Calculated properties

Compound & Symmetry & System & Theory & Remark & Result \\
\hline
GaAu$_3$Mg$_4$ & P4/mmm & Sn$_\text{Ga}$, 1 in 4 & DFT-HSE06 & doubtful: it includes the strain energy of another functional's geometry & energy of substitution 0.18 eV \\
TiNa$_2$O$_3$ & C2/c & (001) surface plane, 10.0 Å film & DFT-HSE06 & - & ionisation energy 6.06 eV \\
Cr$_2$CoSSe$_3$ & P1 & neutral V$_\text{Se}$ (site 3 of 3), 28-atom cell, from the pure elements & DFT-r2SCAN & doubtful: it includes the strain energy of another functional's geometry & formation energy E$_f$ 2.18 eV \\
Zn$_3$CdS$_2$Te$_2$ & R3m & In$_\text{Zn}$ (next to 1 S and 3 Te), 1 in 12 & DFT-r2SCAN & - & a 4.176 Å; lattice constant c 41.43 Å; average distance from the dopant site to its 4 nearest neighbors 2.710 Å; relative variation of the volume per atom 2.959 % \\